Relaxed structures from a DFT study of the etch step *OH + *OH → *O + H2O(g) (H2O forming from OH and a neighbouring OH; once the site has reacted with 2 HCl) on bare α-Al2O3(1-102)

They can include metastable forms, forms that only their symmetry keeps from distorting, and reference structures, such as a clean host or a free molecule. Many lattices were held, and may come from another functional. Learned potentials proposed many of the starting structures, and made any amorphous part.

A slab (60 Al, 2 Cl and 89 O atoms), relaxed in r2SCAN+rVV10 with the first 50 atoms held:
151
Lattice="10.7983 0 0 0.6738 11.2722 0 0 0 25" pbc="T T F"
O 1.942 0.214 6
O 6.597 0.615 6
O 8.556 2.468 6
O 2.412 2.869 6
O 4.371 4.723 6
O 9.026 5.123 6
O 10.985 6.977 6
O 4.841 7.378 6
O 6.8 9.231 6
O 0.657 9.632 6
Al 8.32 0.701 6.405
Al 1.066 1.7 6.405
Al 4.136 2.955 6.405
Al 7.68 3.955 6.405
Al 10.75 5.21 6.405
Al 3.495 6.209 6.405
Al 6.565 7.464 6.405
Al 10.109 8.464 6.405
Al 2.38 9.719 6.405
Al 5.924 10.718 6.405
O 10.227 0.906 6.92
O 4.373 1.151 6.92
O 6.042 3.16 6.92
O 10.987 3.405 6.92
O 1.858 5.415 6.92
O 6.802 5.66 6.92
O 8.472 7.669 6.92
O 2.617 7.914 6.92
O 4.287 9.924 6.92
O 9.231 10.169 6.92
Al 2.884 0.315 7.686
Al 6.163 1.457 7.686
Al 9.498 2.569 7.686
Al 1.979 3.712 7.686
Al 5.314 4.824 7.686
Al 8.592 5.966 7.686
Al 1.129 7.078 7.686
Al 4.408 8.221 7.686
Al 7.743 9.333 7.686
Al 11.021 10.475 7.686
O 7.975 1.323 8.135
O 1.775 1.754 8.135
O 3.791 3.577 8.135
O 8.389 4.008 8.135
O 10.404 5.831 8.135
O 4.204 6.263 8.135
O 6.22 8.086 8.135
O 10.818 8.517 8.135
O 2.035 10.34 8.135
O 6.633 10.772 8.135
O 5.485 1.727 9.415
O 10.088 2.152 9.407
O 1.305 3.98 9.408
O 5.901 4.401 9.42
O 7.913 6.229 9.412
O 1.729 6.659 9.413
O 3.736 8.492 9.41
O 8.34 8.912 9.41
O 10.344 10.743 9.409
O 4.155 11.179 9.411
Al 8.59 0.922 9.801
Al 1.101 2.052 9.791
Al 4.407 3.183 9.807
Al 7.713 4.31 9.803
Al 11.027 5.436 9.802
Al 3.542 6.564 9.809
Al 6.835 7.688 9.805
Al 10.151 8.815 9.804
Al 2.66 9.954 9.806
Al 5.963 11.071 9.806
O 7.095 0.096 10.496
O 1.231 0.35 10.486
O 2.908 2.361 10.511
O 7.843 2.6 10.495
O 9.525 4.605 10.492
O 3.658 4.849 10.517
O 5.34 6.852 10.497
O 10.284 7.102 10.495
O 1.159 9.118 10.489
O 6.095 9.362 10.493
Al 3.041 0.648 11.207
Al 6.344 1.769 11.192
Al 9.635 2.897 11.172
Al 2.171 4.014 11.199
Al 5.466 5.143 11.207
Al 8.781 6.272 11.186
Al 1.293 7.415 11.181
Al 4.597 8.54 11.189
Al 7.901 9.657 11.183
Al 11.214 10.784 11.185
O 0.654 2.805 11.54
O 4.855 0.547 11.586
O 9.458 0.974 11.579
O 5.254 3.216 11.605
O 7.28 5.041 11.585
O 1.102 5.469 11.586
O 3.099 7.316 11.573
O 7.704 7.727 11.574
O 9.714 9.561 11.571
O 3.524 9.999 11.574
O 9.404 5.874 12.85
O 0.618 7.709 12.843
O 7.239 9.951 12.847
O 2.36 0.938 12.861
O 6.957 1.389 12.861
O 9.002 3.189 12.855
O 4.784 5.447 12.857
O 5.217 8.128 12.856
O 1.037 10.396 12.853
O 2.745 3.535 12.962
Al 1.25 2.31 13.174
Al 5.459 0.125 13.306
Al 8.77 1.239 13.303
Al 7.881 4.619 13.315
Al 0.406 5.76 13.291
Al 3.719 6.927 13.295
Al 7.028 7.996 13.302
Al 10.317 9.151 13.296
Al 2.873 10.336 13.312
Al 4.588 3.435 13.36
O 2.21 6.1 14.04
O 10.62 1.556 14.074
O 6.385 3.785 14.089
O 0.583 4.015 14.06
O 7.157 6.284 14.064
O 8.834 8.302 14.058
O 2.975 8.579 14.072
O 4.664 10.518 14.055
O 9.595 10.812 14.057
O 4.695 1.758 14.173
Al 6.63 1.976 14.626
Al 9.724 3.24 14.586
Al 2.426 4.394 14.591
Al 5.513 5.499 14.572
Al 9.063 6.501 14.581
Al 1.341 7.783 14.568
Al 4.884 8.748 14.621
Al 7.958 9.991 14.577
Al 0.695 11.008 14.581
O 6.431 0.206 14.958
O 8.372 2.073 14.98
O 4.152 4.346 14.969
O 8.844 4.728 14.98
O 10.797 6.583 14.97
O 4.637 6.983 14.988
O 6.618 8.817 14.977
O 11.248 9.249 14.984
O 2.412 11.116 14.991
Al 3.351 0.673 15.117
Cl 2.103 2.625 16.006
Cl 4.085 0.151 17.064

A slab (60 Al, 2 Cl and 89 O atoms), relaxed in r2SCAN+rVV10 with the first 50 atoms held:
151
Lattice="10.7983 0 0 0.6738 11.2722 0 0 0 25" pbc="T T F"
O 1.942 0.214 6
O 6.597 0.615 6
O 8.556 2.468 6
O 2.412 2.869 6
O 4.371 4.723 6
O 9.026 5.123 6
O 10.985 6.977 6
O 4.841 7.378 6
O 6.8 9.231 6
O 0.657 9.632 6
Al 8.32 0.701 6.405
Al 1.066 1.7 6.405
Al 4.136 2.955 6.405
Al 7.68 3.955 6.405
Al 10.75 5.21 6.405
Al 3.495 6.209 6.405
Al 6.565 7.464 6.405
Al 10.109 8.464 6.405
Al 2.38 9.719 6.405
Al 5.924 10.718 6.405
O 10.227 0.906 6.92
O 4.373 1.151 6.92
O 6.042 3.16 6.92
O 10.987 3.405 6.92
O 1.858 5.415 6.92
O 6.802 5.66 6.92
O 8.472 7.669 6.92
O 2.617 7.914 6.92
O 4.287 9.924 6.92
O 9.231 10.169 6.92
Al 2.884 0.315 7.686
Al 6.163 1.457 7.686
Al 9.498 2.569 7.686
Al 1.979 3.712 7.686
Al 5.314 4.824 7.686
Al 8.592 5.966 7.686
Al 1.129 7.078 7.686
Al 4.408 8.221 7.686
Al 7.743 9.333 7.686
Al 11.021 10.475 7.686
O 7.975 1.323 8.135
O 1.775 1.754 8.135
O 3.791 3.577 8.135
O 8.389 4.008 8.135
O 10.404 5.831 8.135
O 4.204 6.263 8.135
O 6.22 8.086 8.135
O 10.818 8.517 8.135
O 2.035 10.34 8.135
O 6.633 10.772 8.135
O 5.487 1.733 9.412
O 10.089 2.154 9.408
O 1.305 3.98 9.411
O 5.9 4.402 9.423
O 7.912 6.228 9.413
O 1.728 6.655 9.417
O 3.737 8.488 9.407
O 8.339 8.909 9.409
O 10.343 10.744 9.407
O 4.156 11.182 9.407
Al 8.589 0.923 9.8
Al 1.102 2.055 9.79
Al 4.409 3.188 9.808
Al 7.711 4.313 9.803
Al 11.025 5.435 9.803
Al 3.544 6.567 9.812
Al 6.833 7.685 9.806
Al 10.15 8.808 9.803
Al 2.661 9.947 9.802
Al 5.963 11.071 9.803
O 7.096 0.096 10.493
O 1.23 0.354 10.485
O 2.908 2.364 10.513
O 7.844 2.603 10.496
O 9.524 4.605 10.493
O 3.66 4.851 10.523
O 5.34 6.851 10.5
O 10.284 7.098 10.499
O 1.156 9.113 10.483
O 6.094 9.362 10.494
Al 3.042 0.648 11.2
Al 6.343 1.773 11.184
Al 9.636 2.899 11.171
Al 2.175 4.016 11.203
Al 5.463 5.148 11.221
Al 8.779 6.273 11.193
Al 1.298 7.412 11.184
Al 4.601 8.537 11.203
Al 7.901 9.651 11.179
Al 11.209 10.781 11.171
O 0.655 2.81 11.549
O 3.512 9.995 11.55
O 4.857 0.555 11.57
O 9.459 0.975 11.576
O 5.256 3.219 11.612
O 7.279 5.04 11.591
O 1.103 5.462 11.597
O 3.1 7.32 11.58
O 7.697 7.724 11.578
O 9.711 9.556 11.561
O 0.619 7.702 12.845
O 7.248 9.954 12.84
O 1.026 10.383 12.833
O 2.367 0.939 12.86
O 6.956 1.386 12.856
O 9.008 3.188 12.859
O 4.784 5.454 12.877
O 9.411 5.864 12.854
O 5.205 8.132 12.872
O 2.753 3.532 12.972
Al 1.253 2.303 13.175
Al 5.47 0.114 13.275
Al 8.772 1.241 13.294
Al 7.878 4.619 13.321
Al 0.416 5.762 13.303
Al 3.741 6.977 13.325
Al 6.993 8.002 13.312
Al 10.311 9.139 13.282
Al 2.859 10.298 13.275
Al 4.6 3.441 13.369
O 4.662 10.517 13.934
O 8.836 8.298 14.045
O 9.591 10.815 14.044
O 10.621 1.555 14.075
O 6.384 3.778 14.095
O 0.615 3.995 14.121
O 2.219 6.104 14.052
O 7.157 6.281 14.073
O 2.96 8.58 14.085
O 4.699 1.749 14.187
Al 6.632 1.968 14.614
Al 9.722 3.235 14.591
Al 2.443 4.397 14.588
Al 5.509 5.521 14.588
Al 9.06 6.506 14.576
Al 1.337 7.787 14.575
Al 7.964 9.988 14.569
Al 0.679 10.997 14.557
Al 4.871 8.827 14.793
O 2.389 11.093 14.938
O 6.42 0.201 14.963
Al 3.328 0.613 15.007
O 8.37 2.066 14.98
O 4.158 4.35 14.992
O 8.848 4.725 14.983
O 10.796 6.58 14.975
O 4.647 7.009 15.026
O 6.641 8.818 14.973
O 11.227 9.246 14.977
Cl 2.249 2.484 16.027
Cl 4.592 10.466 16.741

A slab (60 Al, 2 Cl and 89 O atoms), relaxed in r2SCAN+rVV10 with the first 50 atoms held:
151
Lattice="10.7983 0 0 0.6738 11.2722 0 0 0 25" pbc="T T F"
O 1.942 0.214 6
O 6.597 0.615 6
O 8.556 2.468 6
O 2.412 2.869 6
O 4.371 4.722 6
O 9.026 5.124 6
O 10.985 6.977 6
O 4.842 7.378 6
O 6.8 9.231 6
O 0.657 9.632 6
Al 8.32 0.701 6.405
Al 1.066 1.7 6.405
Al 4.136 2.955 6.405
Al 7.68 3.955 6.405
Al 10.75 5.21 6.405
Al 3.495 6.209 6.405
Al 6.565 7.464 6.405
Al 10.109 8.464 6.405
Al 2.38 9.718 6.405
Al 5.924 10.718 6.405
O 10.227 0.906 6.92
O 4.373 1.151 6.92
O 6.042 3.16 6.92
O 10.987 3.405 6.92
O 1.858 5.415 6.92
O 6.802 5.66 6.92
O 8.472 7.669 6.92
O 2.618 7.914 6.92
O 4.287 9.924 6.92
O 9.231 10.169 6.92
Al 2.884 0.315 7.686
Al 6.163 1.457 7.686
Al 9.498 2.569 7.686
Al 1.978 3.712 7.686
Al 5.314 4.824 7.686
Al 8.592 5.966 7.686
Al 1.129 7.078 7.686
Al 4.408 8.221 7.686
Al 7.743 9.333 7.686
Al 11.021 10.475 7.686
O 7.975 1.322 8.135
O 1.775 1.754 8.135
O 3.79 3.577 8.135
O 8.389 4.008 8.135
O 10.404 5.831 8.135
O 4.204 6.263 8.135
O 6.22 8.086 8.135
O 10.818 8.517 8.135
O 2.035 10.34 8.135
O 6.633 10.772 8.135
O 5.484 1.724 9.414
O 10.089 2.151 9.406
O 1.307 3.98 9.408
O 5.903 4.4 9.415
O 7.914 6.23 9.41
O 1.727 6.657 9.414
O 3.736 8.495 9.41
O 8.342 8.912 9.408
O 10.349 10.745 9.409
O 4.15 11.178 9.416
Al 8.588 0.918 9.8
Al 1.103 2.055 9.79
Al 4.411 3.183 9.806
Al 7.713 4.314 9.801
Al 11.023 5.438 9.803
Al 3.542 6.57 9.812
Al 6.835 7.687 9.806
Al 10.151 8.81 9.804
Al 2.662 9.95 9.805
Al 5.961 11.067 9.805
O 7.095 0.092 10.497
O 1.238 0.361 10.513
O 2.907 2.361 10.52
O 7.843 2.599 10.495
O 9.522 4.605 10.489
O 3.662 4.85 10.512
O 5.34 6.848 10.482
O 10.284 7.101 10.497
O 1.161 9.116 10.487
O 6.094 9.363 10.491
Al 3.039 0.646 11.218
Al 6.344 1.762 11.189
Al 9.626 2.899 11.164
Al 2.178 4.027 11.189
Al 5.469 5.154 11.202
Al 8.776 6.28 11.191
Al 1.299 7.411 11.187
Al 4.604 8.534 11.2
Al 7.9 9.644 11.187
Al 11.211 10.778 11.183
O 0.646 2.816 11.534
O 4.85 0.543 11.585
O 9.462 0.973 11.577
O 5.262 3.216 11.591
O 7.281 5.041 11.581
O 1.098 5.463 11.59
O 3.099 7.317 11.573
O 7.696 7.729 11.578
O 9.715 9.558 11.568
O 3.513 10.005 11.583
O 0.612 7.696 12.847
O 5.202 8.117 12.84
O 7.246 9.95 12.849
O 1.043 10.382 12.84
O 2.388 1.01 12.919
O 6.964 1.377 12.855
O 9.01 3.189 12.857
O 4.791 5.434 12.86
O 9.408 5.863 12.85
O 2.744 3.558 12.954
Al 1.199 2.371 13.169
Al 5.468 0.083 13.297
Al 8.773 1.236 13.296
Al 4.608 3.479 13.327
Al 7.886 4.628 13.309
Al 0.412 5.769 13.299
Al 3.769 6.989 13.33
Al 6.954 8.011 13.321
Al 10.306 9.13 13.292
Al 2.856 10.173 13.321
O 2.215 6.098 14.047
O 4.65 10.534 14.032
O 10.615 1.557 14.073
O 4.703 1.78 14.11
O 6.395 3.781 14.08
O 0.605 3.993 14.112
O 7.161 6.281 14.061
O 8.833 8.299 14.051
O 2.942 8.527 14.087
O 9.592 10.814 14.051
Al 3.181 0.808 14.623
Al 6.627 1.972 14.597
Al 9.702 3.236 14.599
Al 2.457 4.412 14.574
Al 5.528 5.498 14.578
Al 9.05 6.511 14.574
Al 1.331 7.768 14.594
Al 7.96 9.984 14.585
Al 0.683 10.993 14.562
O 2.397 11.082 14.944
O 6.403 0.207 14.971
O 8.363 2.064 14.979
O 4.167 4.333 14.975
O 8.841 4.729 14.982
O 10.787 6.57 14.976
O 4.664 6.963 15.001
Al 4.857 8.789 15.038
O 6.641 8.816 14.983
O 11.229 9.24 14.974
Cl 2.26 2.466 15.97
Cl 4.253 9.501 16.981

A slab (60 Al, 2 Cl and 89 O atoms), relaxed in r2SCAN+rVV10 with the first 50 atoms held:
151
Lattice="10.7983 0 0 0.6738 11.2722 0 0 0 25" pbc="T T F"
O 1.942 0.214 6
O 6.597 0.615 6
O 8.556 2.468 6
O 2.412 2.869 6
O 4.371 4.723 6
O 9.026 5.123 6
O 10.985 6.977 6
O 4.841 7.378 6
O 6.8 9.231 6
O 0.657 9.632 6
Al 8.32 0.701 6.405
Al 1.066 1.7 6.405
Al 4.136 2.955 6.405
Al 7.68 3.955 6.405
Al 10.75 5.21 6.405
Al 3.495 6.209 6.405
Al 6.565 7.464 6.405
Al 10.109 8.464 6.405
Al 2.38 9.719 6.405
Al 5.924 10.718 6.405
O 10.227 0.906 6.92
O 4.373 1.151 6.92
O 6.042 3.16 6.92
O 10.987 3.405 6.92
O 1.858 5.415 6.92
O 6.802 5.66 6.92
O 8.472 7.669 6.92
O 2.617 7.914 6.92
O 4.287 9.924 6.92
O 9.231 10.169 6.92
Al 2.884 0.315 7.686
Al 6.163 1.457 7.686
Al 9.498 2.569 7.686
Al 1.979 3.712 7.686
Al 5.314 4.824 7.686
Al 8.592 5.966 7.686
Al 1.129 7.078 7.686
Al 4.408 8.221 7.686
Al 7.743 9.333 7.686
Al 11.021 10.475 7.686
O 7.975 1.323 8.135
O 1.775 1.754 8.135
O 3.791 3.577 8.135
O 8.389 4.008 8.135
O 10.404 5.831 8.135
O 4.204 6.263 8.135
O 6.22 8.086 8.135
O 10.818 8.517 8.135
O 2.035 10.34 8.135
O 6.633 10.772 8.135
O 5.482 1.724 9.414
O 10.095 2.149 9.413
O 1.301 3.975 9.416
O 5.91 4.409 9.407
O 7.917 6.234 9.41
O 1.718 6.662 9.412
O 3.727 8.483 9.404
O 8.341 8.92 9.411
O 10.352 10.742 9.417
O 4.152 11.175 9.408
Al 8.593 0.924 9.806
Al 1.102 2.05 9.806
Al 4.409 3.187 9.805
Al 7.723 4.308 9.806
Al 11.015 5.436 9.805
Al 3.526 6.56 9.799
Al 6.849 7.696 9.804
Al 10.146 8.823 9.806
Al 2.655 9.943 9.791
Al 5.965 11.067 9.803
O 7.091 0.095 10.495
O 1.244 0.345 10.519
O 2.909 2.348 10.51
O 7.849 2.597 10.495
O 9.523 4.603 10.497
O 3.658 4.855 10.492
O 5.339 6.861 10.489
O 10.273 7.111 10.493
O 1.162 9.124 10.515
O 6.089 9.359 10.477
Al 3.045 0.65 11.189
Al 6.345 1.769 11.184
Al 9.651 2.896 11.192
Al 2.159 4.024 11.189
Al 5.475 5.158 11.176
Al 8.769 6.285 11.195
Al 1.271 7.402 11.189
Al 4.617 8.511 11.17
Al 7.891 9.66 11.206
Al 11.212 10.783 11.22
O 3.539 9.982 11.531
O 4.839 0.538 11.594
O 9.459 0.969 11.583
O 0.666 2.786 11.59
O 5.273 3.234 11.565
O 7.278 5.053 11.574
O 1.077 5.476 11.579
O 3.086 7.314 11.576
O 7.697 7.738 11.579
O 9.718 9.565 11.588
O 6.961 1.373 12.843
O 2.784 3.622 12.847
O 4.799 5.458 12.843
O 0.587 7.709 12.844
O 7.207 9.928 12.847
O 2.332 0.876 12.946
O 8.985 3.19 12.859
O 9.38 5.873 12.86
O 5.18 8.158 12.863
O 1.074 10.444 12.921
Al 2.863 10.199 13.166
Al 5.515 0.071 13.308
Al 8.745 1.235 13.292
Al 1.242 2.378 13.328
Al 4.608 3.538 13.285
Al 7.873 4.651 13.308
Al 0.384 5.739 13.306
Al 3.69 6.89 13.291
Al 7.038 8.093 13.349
Al 10.206 9.104 13.328
O 4.745 1.839 14.024
O 2.191 6.064 14.045
O 9.533 10.807 14.032
O 10.574 1.524 14.108
O 6.385 3.816 14.059
O 0.529 4.032 14.075
O 7.126 6.317 14.083
O 8.78 8.272 14.1
O 2.928 8.598 14.074
O 4.532 10.596 14.109
Al 3.219 1.086 14.56
Al 6.609 2.009 14.573
Al 9.673 3.242 14.597
Al 2.439 4.266 14.568
Al 5.511 5.529 14.585
Al 9.029 6.506 14.612
Al 1.295 7.748 14.563
Al 4.827 8.756 14.603
Al 11.266 10.99 14.623
O 11.219 9.225 14.946
O 6.316 0.26 14.976
O 8.332 2.07 14.973
O 2.228 2.488 14.966
O 4.16 4.353 14.974
O 8.805 4.732 14.992
O 10.77 6.57 14.976
O 4.584 6.994 14.976
O 6.521 8.874 15.008
Al 7.955 10.02 15.037
Cl 2.347 11.146 15.971
Cl 8.873 9.913 16.983

A slab (60 Al, 2 Cl and 89 O atoms), relaxed in r2SCAN+rVV10 with the first 50 atoms held:
151
Lattice="10.7983 0 0 0.6738 11.2722 0 0 0 25" pbc="T T F"
O 1.942 0.214 6
O 6.597 0.615 6
O 8.556 2.468 6
O 2.412 2.869 6
O 4.371 4.723 6
O 9.026 5.123 6
O 10.985 6.977 6
O 4.841 7.378 6
O 6.8 9.231 6
O 0.657 9.632 6
Al 8.32 0.701 6.405
Al 1.066 1.7 6.405
Al 4.136 2.955 6.405
Al 7.68 3.955 6.405
Al 10.75 5.21 6.405
Al 3.495 6.209 6.405
Al 6.565 7.464 6.405
Al 10.109 8.464 6.405
Al 2.38 9.719 6.405
Al 5.924 10.718 6.405
O 10.227 0.906 6.92
O 4.373 1.151 6.92
O 6.042 3.16 6.92
O 10.987 3.405 6.92
O 1.858 5.415 6.92
O 6.802 5.66 6.92
O 8.472 7.669 6.92
O 2.617 7.914 6.92
O 4.287 9.924 6.92
O 9.231 10.169 6.92
Al 2.884 0.315 7.686
Al 6.163 1.457 7.686
Al 9.498 2.569 7.686
Al 1.979 3.712 7.686
Al 5.314 4.824 7.686
Al 8.592 5.966 7.686
Al 1.129 7.078 7.686
Al 4.408 8.221 7.686
Al 7.743 9.333 7.686
Al 11.021 10.475 7.686
O 7.975 1.323 8.135
O 1.775 1.754 8.135
O 3.791 3.577 8.135
O 8.389 4.008 8.135
O 10.404 5.831 8.135
O 4.204 6.263 8.135
O 6.22 8.086 8.135
O 10.818 8.517 8.135
O 2.035 10.34 8.135
O 6.633 10.772 8.135
O 5.484 1.726 9.411
O 10.089 2.148 9.405
O 1.308 3.98 9.407
O 5.904 4.405 9.415
O 7.916 6.23 9.411
O 1.729 6.659 9.415
O 3.735 8.494 9.413
O 8.34 8.911 9.41
O 10.348 10.744 9.411
O 4.15 11.174 9.416
Al 8.585 0.921 9.802
Al 1.1 2.053 9.789
Al 4.414 3.181 9.808
Al 7.714 4.311 9.801
Al 11.023 5.433 9.801
Al 3.544 6.565 9.808
Al 6.842 7.69 9.804
Al 10.148 8.812 9.805
Al 2.656 9.953 9.804
Al 5.965 11.074 9.809
O 7.093 0.09 10.484
O 1.238 0.357 10.514
O 2.906 2.357 10.516
O 7.842 2.6 10.489
O 9.526 4.601 10.49
O 3.662 4.853 10.511
O 5.343 6.856 10.494
O 10.285 7.1 10.496
O 1.159 9.118 10.491
O 6.096 9.362 10.495
Al 3.05 0.645 11.21
Al 6.347 1.768 11.199
Al 9.62 2.889 11.172
Al 2.182 4.02 11.188
Al 5.474 5.146 11.202
Al 8.78 6.267 11.191
Al 1.293 7.411 11.179
Al 4.605 8.537 11.186
Al 7.897 9.662 11.192
Al 11.199 10.79 11.185
O 0.645 2.813 11.527
O 4.847 0.544 11.584
O 9.45 0.975 11.586
O 5.259 3.223 11.586
O 7.287 5.042 11.582
O 1.103 5.465 11.588
O 3.102 7.316 11.575
O 7.707 7.728 11.577
O 9.713 9.56 11.571
O 3.517 9.999 11.588
O 6.941 1.37 12.843
O 9.411 5.87 12.85
O 0.616 7.709 12.842
O 1.037 10.391 12.845
O 2.367 0.973 12.915
O 9.009 3.186 12.859
O 2.746 3.536 12.943
O 4.802 5.449 12.852
O 5.224 8.133 12.852
O 7.246 9.953 12.861
Al 1.198 2.368 13.158
Al 5.537 0.205 13.333
Al 8.681 1.252 13.316
Al 7.871 4.597 13.322
Al 0.402 5.76 13.29
Al 3.734 6.902 13.293
Al 7.042 7.998 13.307
Al 10.304 9.146 13.298
Al 2.83 10.214 13.302
Al 4.649 3.442 13.353
O 2.205 6.097 14.03
O 10.648 1.559 14.083
O 4.662 1.76 14.105
O 6.389 3.797 14.082
O 0.606 4.002 14.094
O 7.17 6.29 14.072
O 8.833 8.299 14.067
O 2.975 8.543 14.07
O 4.665 10.536 14.068
O 9.594 10.812 14.059
Al 3.173 0.836 14.61
Al 9.716 3.22 14.6
Al 2.446 4.394 14.555
Al 5.534 5.481 14.598
Al 9.055 6.488 14.582
Al 1.329 7.767 14.569
Al 4.898 8.745 14.592
Al 7.955 9.999 14.591
Al 0.678 11.017 14.569
O 4.142 4.355 14.945
O 6.426 0.21 14.998
O 8.409 2.047 14.985
O 8.854 4.718 14.976
O 10.794 6.574 14.971
O 4.649 6.98 14.981
O 6.616 8.822 14.99
O 11.252 9.246 14.975
O 2.416 11.062 14.978
Al 6.619 2.042 15.069
Cl 2.242 2.476 15.962
Cl 6.001 2.667 17.027

A slab (60 Al, 2 Cl and 89 O atoms), relaxed in r2SCAN+rVV10 with the first 50 atoms held:
151
Lattice="10.7983 0 0 0.6738 11.2722 0 0 0 25" pbc="T T F"
O 1.942 0.214 6
O 6.597 0.615 6
O 8.556 2.468 6
O 2.412 2.869 6
O 4.371 4.723 6
O 9.026 5.123 6
O 10.985 6.977 6
O 4.841 7.378 6
O 6.8 9.231 6
O 0.657 9.632 6
Al 8.32 0.701 6.405
Al 1.066 1.7 6.405
Al 4.136 2.955 6.405
Al 7.68 3.955 6.405
Al 10.75 5.21 6.405
Al 3.495 6.209 6.405
Al 6.565 7.464 6.405
Al 10.109 8.464 6.405
Al 2.38 9.719 6.405
Al 5.924 10.718 6.405
O 10.227 0.906 6.92
O 4.373 1.151 6.92
O 6.042 3.16 6.92
O 10.987 3.405 6.92
O 1.858 5.415 6.92
O 6.802 5.66 6.92
O 8.472 7.669 6.92
O 2.617 7.914 6.92
O 4.287 9.924 6.92
O 9.231 10.169 6.92
Al 2.884 0.315 7.686
Al 6.163 1.457 7.686
Al 9.498 2.569 7.686
Al 1.979 3.712 7.686
Al 5.314 4.824 7.686
Al 8.592 5.966 7.686
Al 1.129 7.078 7.686
Al 4.408 8.221 7.686
Al 7.743 9.333 7.686
Al 11.021 10.475 7.686
O 7.975 1.323 8.135
O 1.775 1.754 8.135
O 3.791 3.577 8.135
O 8.389 4.008 8.135
O 10.404 5.831 8.135
O 4.204 6.263 8.135
O 6.22 8.086 8.135
O 10.818 8.517 8.135
O 2.035 10.34 8.135
O 6.633 10.772 8.135
O 5.483 1.727 9.414
O 10.097 2.152 9.412
O 1.301 3.977 9.421
O 5.912 4.412 9.409
O 7.92 6.235 9.413
O 1.715 6.658 9.416
O 3.728 8.478 9.399
O 8.341 8.914 9.413
O 10.348 10.741 9.417
O 4.153 11.177 9.401
Al 8.595 0.931 9.809
Al 1.103 2.062 9.805
Al 4.408 3.196 9.808
Al 7.727 4.313 9.808
Al 11.019 5.438 9.809
Al 3.523 6.552 9.805
Al 6.846 7.687 9.801
Al 10.149 8.812 9.803
Al 2.655 9.931 9.783
Al 5.963 11.071 9.799
O 7.089 0.093 10.498
O 1.241 0.345 10.502
O 2.91 2.351 10.511
O 7.853 2.598 10.482
O 9.528 4.61 10.495
O 3.657 4.851 10.504
O 5.342 6.854 10.482
O 10.274 7.112 10.51
O 1.158 9.118 10.514
O 6.09 9.361 10.481
Al 3.027 0.65 11.165
Al 6.357 1.784 11.174
Al 9.661 2.911 11.194
Al 2.159 4.022 11.218
Al 5.488 5.162 11.189
Al 8.768 6.277 11.215
Al 1.279 7.391 11.208
Al 4.613 8.496 11.17
Al 7.882 9.649 11.19
Al 11.21 10.791 11.191
O 3.543 9.98 11.504
O 4.827 0.544 11.58
O 9.472 0.969 11.584
O 0.671 2.789 11.597
O 5.279 3.241 11.563
O 7.295 5.05 11.588
O 1.08 5.479 11.604
O 3.084 7.311 11.577
O 7.684 7.742 11.596
O 9.706 9.561 11.579
O 6.978 1.381 12.83
O 9.012 3.179 12.848
O 5.146 8.151 12.85
O 7.185 9.948 12.85
O 2.302 0.87 12.909
O 2.783 3.601 12.881
O 4.802 5.459 12.856
O 9.402 5.888 12.877
O 0.605 7.728 12.875
O 1.073 10.395 12.897
Al 2.903 10.148 13.139
Al 5.477 0.126 13.266
Al 8.787 1.379 13.297
Al 4.613 3.576 13.274
Al 7.948 4.59 13.335
Al 3.726 6.953 13.336
Al 6.892 8.016 13.337
Al 10.229 9.066 13.266
Al 1.199 2.378 13.353
Al 0.406 5.72 13.36
O 4.798 1.858 13.967
O 9.486 10.804 14.005
O 10.605 1.443 14.129
O 6.402 3.823 14.068
O 0.563 4.02 14.13
O 2.198 6.072 14.091
O 7.131 6.327 14.083
O 8.785 8.332 14.108
O 2.915 8.59 14.073
O 4.479 10.66 14.114
Al 3.292 1.121 14.433
Al 11.184 10.989 14.495
Al 6.627 2.019 14.559
Al 2.427 4.233 14.623
Al 5.524 5.508 14.601
Al 9.009 6.523 14.603
Al 1.321 7.772 14.617
Al 7.876 10.005 14.592
O 6.336 0.244 14.95
O 8.331 2.082 14.981
O 2.232 2.359 14.986
O 4.162 4.316 14.982
O 8.786 4.772 15.008
O 10.747 6.639 14.995
O 4.618 6.972 15.003
Al 4.752 8.792 15.042
O 6.536 8.869 14.994
O 11.295 9.329 15.046
Al 9.734 3.276 15.11
Cl 3.875 9.582 16.865
Cl 10.599 3.008 17.046
